Calculated properties

With r²SCAN+rVV10, we obtain for tetragonal ZrAl3(001)/monoclinic Ag2SiS3(001) (remark: this method failed a lab check: work of separation) a W_sep of 1.34 J m-2.

With r²SCAN+rVV10, we obtain for cubic RbH(100)/rock-salt MgO(100) a W_sep of 0.350 J m-2, a shortest interfacial contact distance of 2.48 Å and a dipole potential step across the interface of -1.62 eV.

With r²SCAN+rVV10 with HSE06 band edges, we obtain for a cubic NiAl(110)/trigonal GaAsO4(01-12) stack (remark: this method failed a lab check: a barrier's change between two metals on one substrate) a Schottky barrier to the conduction band of 0.799 eV and a Schottky barrier to the valence band of 4.51 eV.

With r²SCAN+rVV10, we obtain for Pnma PtSi(101) on Fm-3m GeTe(111) a shortest interfacial contact distance of 2.40 Å and a dipole potential step across the interface of 0.587 eV.

With r²SCAN+rVV10, we obtain for tetragonal Rb2HgO2(001)/cubic CsPbBr3(100) a W_sep of 0.415 J m-2, a shortest interfacial contact distance of 2.61 Å and a dipole potential step across the interface of -2.90 eV.

With r²SCAN+rVV10, we obtain for a vertical ZrSe3/GaSe heterostructure of monolayers an interface binding energy of 14.2 meV/Å², a van der Waals gap of 3.54 Å and an interlayer dipole step of 0.0145 eV.

With r²SCAN+rVV10, we obtain for bcc V(110)/cubic SrMg(110) a W_sep of 2.23 J m-2, a shortest interfacial contact distance of 2.95 Å and a ΔΦ (V relative to SrMg) of 2.09 eV.

With r²SCAN+rVV10 with HSE06 band edges, we obtain for the TiN(100)/1L PtTe2 contact (remark: this method failed a lab check: a barrier's change between two contacts, against spectra) a Schottky barrier to the conduction band of 0.466 eV and a Schottky barrier to the valence band of 0.185 eV.

With r²SCAN, we obtain for Hf3Ca on amorphous Al2O3 (remark: a learned potential made the glass; this method failed a lab check: effective work function on HfO₂) an effective work function of 3.31 eV.

With r²SCAN+rVV10 with HSE06 band edges, we obtain for a half-Heusler NdPdBi(110)/cubic Si(110) stack (remark: 4f levels left out) a VBM of NdPdBi relative to Si of 0.548 eV and a CBM of NdPdBi relative to Si of -0.354 eV.

With r²SCAN+rVV10 with HSE06 band edges, we obtain for an orthorhombic P2O5(100)/hexagonal CdSe(11-20) stack a VBM of P2O5 relative to CdSe of -4.95 eV and a CBM of P2O5 relative to CdSe of 1.20 eV.

Calculations on Ir(001) deposited on BaO-terminated cubic perovskite-structured BaZrO3(001) with r²SCAN+rVV10 with HSE06 band edges yield a Schottky barrier to the conduction band of 1.77 eV.

With HSE06 with r²SCAN's spin-orbit shift, we obtain for PtS2 on WTe2 a computed band gap Eg of WTe2 of 1.14 eV and a computed band gap Eg of PtS2 of 2.62 eV.

Calculations on a hexagonal CuS(0001)/monoclinic Zn2V2O7(021) stack with r²SCAN+rVV10 with HSE06 band edges (remark: this method failed a lab check: a barrier's change between two metals on one substrate) yield a Schottky barrier to the conduction band of 0.385 eV and a Schottky barrier to the valence band of 3.07 eV.

With r²SCAN+rVV10 with HSE06 band edges, we obtain for a C15 NdMg2(100)/cubic ZnSe2(100) stack (remark: this method failed a lab check: a barrier's change between two metals on one substrate; 4f levels left out) a Schottky barrier to the conduction band of 1.15 eV and a Schottky barrier to the valence band of 0.507 eV.

Calculations on bcc Nb(110)/perovskite KTaO3(110) with r²SCAN+rVV10 (remark: this method failed a lab check: work of separation) yield a W_sep of 2.00 J m-2.